Computed values

4H-silicon carbide, vanadium-for-Si substitution next to an As-for-Si substitution, energetically preferred configuration in each charge state
functional: HSE
remark: the pair may not be bound; not checked against measurements
change in defect formation energy at -1.5% volumetric strain under hydrostatic deformation, charge state +2, Fermi level at the VBM: 87 meV
change in defect formation energy at +1.5% volumetric strain under hydrostatic deformation, charge state +2, Fermi level at the VBM: -84 meV
formation energy at -2% (001) biaxial strain relative to the unstrained crystal, charge state +2, Fermi level at the valence band maximum: 396 meV
formation energy at +2% (001) biaxial strain relative to the unstrained crystal, charge state +2, Fermi level at the valence band maximum: -80 meV
formation energy at -1% strain under [100] uniaxial stress relative to the unstrained crystal, charge state +2, energetically most favourable orientation, Fermi level at the valence band maximum: 181 meV
formation energy at +1% strain under [100] uniaxial stress relative to the unstrained crystal, charge state +2, energetically most favourable orientation, Fermi level at the valence band maximum: 18 meV

theta-alumina, O vacancy defect (VO), at the O site with 3 Al neighbors (average distance 1.79 Å), spin moment 0 μB in the 0 charge state and 1 μB in the -1 charge state
functional: r²SCAN
remark: one charge would lose its carrier to a band; this method missed its lab check
acceptor ionization energy (0/-): 5.63 eV
(0/-) acceptor level below the conduction band: -0.06 eV

Mn-on-Ni substitutional defect at a CsCl-type NiAl Σ5 (210)[001] symmetric tilt CSL boundary, number of solute atoms per unit GB area = 2.73 nm⁻²
functional: r²SCAN + Landauer transport
remark: this method missed its lab check on pure metals' clean boundaries; what a magnetic solute adds depends strongly on the functional; may not be converged
excess specific resistance relative to the clean boundary: 0.315 fΩ m²
resistance-area product: 1.13 fΩ m²
mean reflection coefficient for electrons: 53.5 %
Landauer–Büttiker conductance per unit area: 0.4727 ×10¹⁵ S/m²

clean Ge(111)-2x2, adatom model, reaction InCl3(g) → InCl2* + Cl* (dissociative adsorption; InCl2 goes to the Ge rest atom and Cl to the Ge adatom) at an adatom and the nearest rest atom (bare Ge and bare Ge), 1.66 nm² surface cell
functional: rev-vdW-DF2//r²SCAN+rVV10
remark: r2SCAN+rVV10 missed its lab check on barriers; the saddle may be that of another motion
E_a (relative to the adsorbed state): 0.35 eV
transition-state energy relative to the separated reactants: -1.51 eV
activation energy of the reverse reaction: 0.00 eV

anatase titanium dioxide, vanadium-for-Ti substitution, net spin moment: 1 μB for charge +2, 0 μB for charge +1
functional: r²SCAN
remark: the same atoms are lower as another defect; one charge would lose its carrier to a band; the host also self-traps holes; from an extrapolated curve; such barriers missed their lab check, and real ones can be far lower
hole capture barrier E_b (classical, CCD, initial charge state q = +1): 0.21 eV
nonradiative hole capture barrier in the Marcus approximation, charge state +1 before capture: 0.23 eV

2H-MoTe2 (P63/mmc) with Ta on 4.17% of the Mo sites (5.4×10²⁰ cm⁻³), bulk layered crystal, periodic array of neutral dopants, at the undoped r2SCAN+rVV10 lattice, no spin-orbit coupling
functional: LAK on r²SCAN+rVV10 geometries
remark: not checked against measurements; the sampled k-points may miss some valleys
hole Fermi energy measured down from the top of the valence band: 0.097 eV
depth of E_F below the CB edge: 1.021 eV

Si(100)-(2×1) with Br-saturated dimers (1 Br on each dimer Si), one impact of a neutral 50 eV Ar atom, θ = 55°, impact parameters 1.80 Å to Br at 2.1 Å above the top and 1.84 Å to Br at 2.1 Å above the top, T = 0 K, depth z positive into the slab from the highest host atom, z < 0 above it
functional: r²SCAN molecular dynamics
remark: one trajectory, not a mean
kinetic energy carried by the projectile 0.8 fs into the trajectory: 50.02 eV
kinetic energy carried by the projectile 5 fs into the trajectory: 50.03 eV
kinetic energy carried by the projectile 9.2 fs into the trajectory: 50.04 eV
kinetic energy carried by the projectile 13.4 fs into the trajectory: 50.05 eV
kinetic energy carried by the projectile 17.6 fs into the trajectory: 49.93 eV
kinetic energy carried by the projectile 21.8 fs into the trajectory: 49.21 eV

amorphous InGaZnO_x (In/Ga/Zn molar ratio 2/3/1), In atom (bonded to 6 O; 3.87 Å from the defect) at interstitial H (charge -1; as H on metal; nearest metals Ga at 1.6 Å, In at 2.0 Å, Zn at 3.0 Å, Ga at 3.1 Å and In at 3.5 Å)
functional: HSE06 on r²SCAN geometries
remark: such values missed their lab check, which had only other elements; a learned potential made the glass; usually not the lowest form at this charge; includes a lasting rearrangement of the glass; the sign means little, as η is near 1
nuclear quadrupole interaction constant C_Q(¹¹⁵In): -137 MHz

N2O adsorbed on ethylbenzene-precovered Mo(110) (1.7 PhEt/nm²), 1.75 nm² cell, PhEt: ethylbenzene
functional: rev-vdW-DF2
remark: it may split as it lands; the search may have missed a lower arrangement of the layer
Bader charge on the adsorbate (net): -1.72 e
work-function difference between the surface with and without the adsorbate: 0.15 eV
maximum harmonic vibrational wavenumber of the adsorbate: 1080 cm^-1

the reaction CH3CCH* → CH2CCH* + H* on Ir(100)
functional: harmonic transition-state theory on optB88-vdW//rev-vdW-DF2
remark: the same calculation in rev-vdW-DF2 missed its lab check on barriers
log10 of the forward rate coefficient in s⁻¹ at 200 °C: 6.2
log10 of the forward rate coefficient in s⁻¹ at 300 °C: 7.4
log10 of the forward rate coefficient in s⁻¹ at 400 °C: 8.2
log10 of the reverse rate coefficient in s⁻¹ per surface site at 300 °C, for unit coverages of the reacting species: 6.2
log10 of the reaction probability per incident gas molecule at 300 °C: 0.0

gaseous P(NEtMe)2(OH), name: bis(ethylmethylamino)(hydroxy)phosphine
functional: binary-encounter-Bethe (BEB) theory on Hartree-Fock orbitals with an ωB97M-V threshold
remark: not checked against measurements
k_iz (Maxwellian, T_e = 2 eV): 7.6e-16 m³/s
k_iz (Maxwellian, T_e = 3 eV): 5.1e-15 m³/s
k_iz (Maxwellian, T_e = 5 eV): 3.1e-14 m³/s
k_iz (Maxwellian, T_e = 10 eV): 1.6e-13 m³/s

bixbyite indium oxide, La-for-In substitution (LaIn), +2 charge state, on the C2 indium site
functional: r²SCAN
La–O distance to the 2 nearest O neighbors: 2.31 Å
interatomic distance r(La–O) to the 3rd through 4th closest O atoms: 2.33 Å
interatomic distance r between La and its 5th–6th closest O atoms: 2.35 Å